Calculated properties

gallium zinc oxide (amorphous, 1 Ga per 1 Zn), O atom (neighbours Ga at 1.93 Å (which has 4 O), Ga at 1.94 Å (4 O), Ga at 1.97 Å (4 O), Zn at 2.20 Å (4 O); 1.89 Å from the defect) at an O vacancy (charge +2; the missing O was bonded to 2 Ga and 1 Zn; nearest metals Ga at 1.7 Å, Ga at 2.0 Å, Zn at 2.3 Å, Ga at 2.6 Å and Ga at 2.7 Å) | r²SCAN ΔSCF (remark: not checked against measurements; a learned potential made the glass; without the cell's charged background, about 0.2 eV higher per unit of positive charge) | core-level O 1s binding-energy shift (relative to its element's mean in the defect-free film) 1.06 eV
Si40O70 model of amorphous SiOₓ with x = 1.75, reaction Si-O + H2 → Si-H + H-O of one molecule with one Si-O bond, min. found across such bonds | rev-vdW-DF2 on r²SCAN+rVV10 geometries (remark: the same calculation in r2SCAN+rVV10 missed its lab check on reaction energies; the glass is a bond-switching model) | reaction energy (from the free gas and the empty glass, negative if favourable) 0.48 eV